{"compound": "hexagonal YTaN2 (yttrium tantalum nitride)", "space_group": "P63/mmc, No. 194", "method": "HSE06", "bulk modulus [GPa]": 268}
{"compound": "triclinic SnHg2GeAs3P", "space_group": "P1, No. 1", "method": "PBEsol", "bulk modulus [GPa]": 60}
{"compound": "tetragonal PdO", "space_group": "P42/mmc, No. 131", "method": "PET-OMAD-S (machine-learned potential)", "bulk modulus [GPa]": 167}
{"compound": "rhombohedral Bi3Al3KCs2H3", "space_group": "R3, No. 146", "method": "LDA", "bulk modulus [GPa]": 28}
{"compound": "Ni2CuAl4", "space_group": "I4/mmm", "method": "HSE06", "bulk modulus [GPa]": 135}
{"compound": "cubic Ba3AlO (barium aluminum oxide)", "space_group": "Pm-3m, No. 221", "method": "LDA", "bulk modulus [GPa]": 40}
{"compound": "cubic Ba-Ca-Zn-Mg compound BaCaZnMg", "space_group": "F-43m, No. 216", "method": "PBEsol", "bulk modulus [GPa]": 24}
{"compound": "NaCl-type SnAs", "method": "PBEsol", "bulk modulus [GPa]": 74}
{"compound": "tetragonal Mg-Pd-Sn compound Mg4PdSn", "space_group": "I422, No. 97", "method": "PET-OMat-S (machine-learned potential)", "bulk modulus [GPa]": 56}
{"compound": "rhombohedral La2LuAlO6 (lanthanum lutetium aluminum oxide)", "space_group": "R-3, No. 148", "method": "SevenNet-l3i5 (machine-learned potential)", "bulk modulus [GPa]": 159}
{"compound": "tetragonal Cs-K-In-Pb compound CsKIn2Pb2", "space_group": "P4mm, No. 99", "method": "MACE-MPA-0 (machine-learned potential)", "bulk modulus [GPa]": 14}
{"compound": "tetragonal LiK2OCl", "space_group": "P4/mmm, No. 123", "method": "PBEsol", "bulk modulus [GPa]": 31}
{"compound": "rhombohedral Pb3CdSe3Te", "space_group": "R3m, No. 160", "method": "HISS", "bulk modulus [GPa]": 26}
{"compound": "tetragonal FeCoSi4 (iron cobalt silicide)", "space_group": "I422, No. 97", "method": "HSE06", "bulk modulus [GPa]": 210}
{"compound": "orthorhombic BiIn2SbS6", "space_group": "Pmn21, No. 31", "method": "MACE-MPA-0 (machine-learned potential)", "bulk modulus [GPa]": 17}
{"compound": "cubic Mg4PtAu3Sb4 (magnesium platinum gold antimonide)", "space_group": "P-43m, No. 215", "method": "PBEsol", "bulk modulus [GPa]": 86}